r²SCAN+rVV10 run on AlB3N4 (C2/m) finished: calculated band gap = 2.3 eV
GFN1-xTB (tight binding) run on Ga₇AlSb₂As₆ (R3) finished: shear modulus (Hill average) = 30.12 GPa, Young's modulus (Hill average) = 76.65 GPa, elastic constant C11 = 91.77 GPa, elastic constant C12 = 33.04 GPa, elastic constant C13 = 37.77 GPa, elastic constant C33 = 106.3 GPa
SevenNet-0 (machine-learned potential) run on AuCu3-type MgPd₃ finished: formation energy = -0.5 eV/atom
rev-vdW-DF2 run on rhombohedral graphite (C) (R3̄m), (0001) plane strained biaxially by +1% finished: energy relative to the unstrained cell = 6.012 meV/atom, mean in-plane stress, positive in tension = 11.84 GPa